First-principles data

Task: estimate the r2SCAN meta-GGA result for a Ga atom (bonded to 4 O at 1.83 to 1.86 Å) in amorphous mixed oxide of indium, gallium and zinc in the atomic proportions 1:1:2 (quenched, defect-free, sample ID 6) (remark: such values missed their lab check; a learned potential made the glass).
Answer: nuclear quadrupole coupling constant C_Q of ⁷¹Ga -13.9 MHz and electric field gradient asymmetry parameter 0.21

Q: What does r2SCAN meta-GGA give for a freestanding [110]-oriented nanowire, 0.41 nm in diameter, of tantalum phosphide (TaP) (I4₁md) (4 atoms per unit cell, composition Ta₂P₂) (remark: not checked against measurements; magnetic here, unlike the bulk, perhaps spuriously)?
A: The energy per atom relative to the bulk crystal at 0 K is 1.955 eV per atom and the excess energy per unit nominal surface area at 0 K is 2.05 J/m².

Task: estimate the HSE06 hybrid DFT result for a boron–vacancy defect pair (B(Al)–V(Al)) in wurtzite aluminum nitride (charge -2, spin 1/2, about C1 symmetry, nucleus: N with 1 B at 1.68 Å and 3 Al at 1.92 to 1.94 Å, 2.5 Å from the atom with the most spin).
Answer: ¹⁴N HFC principal value A_ii (lowest in magnitude) 12.7 MHz, ¹⁴N HFC principal value A_ii (second largest in magnitude) 12.8 MHz, A(¹⁴N) principal value (largest in magnitude) 24.8 MHz and core-polarization contribution to the ¹⁴N isotropic hyperfine coupling constant -3.69 MHz

Q: What does rev-vdW-DF2 give for Mo(CH₃)Cl* dissociation into MoCl* and CH₃* on Mo(110)?
A: The breaking Mo-C bond distance at the TS is 3.29 Å, the magnitude of the imaginary vibrational wavenumber at the saddle point, slab kept rigid is 65 1/cm, the q_Bader(ads) at the TS is -1.01 e and the ZPE correction to E_a,fwd is -0.03 eV.

Q: What does ωB97M-V/SMD//B3LYP-D4 with 12 explicit outer waters give for the aqueous [MoO(H₂O)₅]²⁺ ion (geometry: octahedral, multiplicity: 1) (remark: a structure keeps a stray imaginary mode)?
A: The mean net charge of the outer water shell from IAO population analysis is 0.68 e.

Task: estimate the transition-state theory on r²SCAN-D4//PBE0-D3(BJ) result for the gas-phase reaction Se(OMe)2 → SeH(OMe) + HCHO (remark: not checked against measurements).
Answer: lg(k∞/s⁻¹) at T = 200 °C -5.2, lg(k∞/s⁻¹) at T = 300 °C -2.0 and lg(k∞/s⁻¹) at T = 400 °C 0.3

Q: What does HSE06 at r²SCAN's lattice give for F on C's site next to P on Si's site in 4H-SiC (P63mc) (4H polytype, charge 0, C1 symmetry)?
A: The length of the shortest F–Si bond at the defect center is 1.598 Å and the interatomic distance d_P–C from the defect P, averaged over 3 adjacent C atoms is 1.854 Å.

Task: estimate the r2SCAN meta-GGA result for the 22 O atoms (those within 4 Å of the defect) at an O vacancy holding one H (charge -1; as H on metal; the missing O was bonded to 1 In, 1 Ga and 1 Zn; nearest metals Ga at 1.4 Å, In at 1.7 Å, Zn at 2.2 Å, Zn at 3.3 Å and In at 3.5 Å) in amorphous InGaZnO₄ (remark: not checked against measurements; a learned potential made the glass; metals trap two of the electrons, and in HSE06 such forms are almost never as stable as charge +1; without the cell's charged background, about 0.2 eV higher per unit of positive charge).
Answer: mean O 1s binding energy shift in the initial-state approximation, relative to the same atoms without the defect -0.02 eV

Task: estimate the transition-state theory on r²SCAN+rVV10 result for the reaction Et2S → C4H9S* + H* (by C-H scission, with the H going to the surface's N; Et2S = diethyl sulfide) on bare TiN(100) (1.16 nm² cell, gas at 10 Pa) (remark: this method missed its lab check on sticking probabilities; the product can fall back, so it assumes a further step that takes 1 s; with estimated vibrations).
Answer: log10(net TOF / s⁻¹) at 150 °C, without competing reactions -12.5, log10(net TOF / s⁻¹) at 250 °C, without competing reactions -12.4, log10(net TOF / s⁻¹) at 350 °C, without competing reactions -12.4 and log10(net TOF / s⁻¹) at 450 °C, without competing reactions -12.4

Q: What does r2SCAN meta-GGA give for oxygen vacancy with incorporated nitrogen near the interface between amorphous HfO₂ and the amorphous InGa₃Zn₂O₈ beneath it (0.7 Å into the a-InGa₃Zn₂O₈ from interface 1) (remark: one site in one model; one charge is only metastable; the glass itself may hold the carrier; includes a wider rearrangement of the stack; the same calculation in HSE06 missed its lab check)?
A: The +2/+1 CTL referenced to the VBM of amorphous InGa₃Zn₂O₈ is 1.86 eV, the +1/0 CTL referenced to the VBM of amorphous InGa₃Zn₂O₈ is 1.99 eV and the +1/-1 CTL referenced to the VBM of amorphous InGa₃Zn₂O₈ is 1.80 eV.

Q: What does rev-vdW-DF2 give for Ru(C2H5)Cp(CO)2 adsorbed on Ru(10-15) (remark: this method missed its lab check)?
A: The adsorption energy ΔE_ads (exothermic negative) is -3.49 eV and the reaction energy to form it from solid ruthenium and gaseous CH₄, H₂O and H₂ is 7.71 eV.

Q: What does r²SCAN+rVV10 give for a surface W atom (bonded to 10 W, and to O of the adsorbate; 0.1 Å above the adsorbate-free surface's top heavy atom) beside reacted AlMe2(OiPr) (split into C4H10AlO (on W) and CH3 (on W)) on adsorbate-free W (110) facet (adsorption density 0.88 nm⁻²) (remark: other products may be lower)?
A: The lower end of the W–W bond-length range is 2.74 Å, the maximum W–W bond length is 3.24 Å and the W(surface)-O(adsorbate) bond distance is 2.13 Å.

Task: estimate the harmonic transition-state theory on r²SCAN+rVV10//rev-vdW-DF2 result for SiF(a) → F(a) + Si(a) on the NbSi₂(101̄2) surface terminated by Si (remark: the same calculation in rev-vdW-DF2 missed its lab check on barriers; the surface itself rearranges).
Answer: base-10 logarithm of the forward reaction rate constant in s⁻¹ at 200 °C -1.0, base-10 logarithm of the forward reaction rate constant in s⁻¹ at 300 °C 1.4, base-10 logarithm of the forward reaction rate constant in s⁻¹ at 400 °C 3.1 and base-10 logarithm of the per-site reverse rate constant in s⁻¹ at 300 °C and unit coverages 4.2

Q: What does scalar-relativistic r²SCAN give for a free pair of neutral boron and tantalum atoms (lowest electronic state found, relative to the separated-atom limit) (remark: not checked against measurements)?
A: The interatomic potential energy U(r) at r = 0.15 Å is 10709.2 eV, the interatomic potential energy U(r) at r = 0.2 Å is 5894.2 eV, the interatomic potential energy U(r) at r = 0.25 Å is 3575.9 eV, the interatomic potential energy U(r) at r = 0.3 Å is 2328.6 eV, the interatomic potential energy U(r) at r = 0.35 Å is 1579.3 eV and the interatomic potential energy U(r) at r = 0.4 Å is 1097.7 eV.

Task: estimate the transition-state theory on PBE0-D3(BJ) result for the gas-phase reaction AsH2(nPr) → AsH3 + propene (remark: not checked against measurements).
Answer: lg(k∞/s⁻¹) at T = 200 °C -14.7, lg(k∞/s⁻¹) at T = 300 °C -9.7 and lg(k∞/s⁻¹) at T = 400 °C -6.2

Q: What does r2SCAN meta-GGA give for a Zn atom (bonded to 5 O at 1.99 to 2.13 Å) in a-GaZnO (Ga:Zn = 1:2) (quenched, defect-free, sample ID 1) (remark: such values missed their lab check; a learned potential made the glass)?
A: The electric quadrupole interaction constant C_Q(⁶⁷Zn) is 13.9 MHz and the electric field gradient asymmetry parameter is 0.59.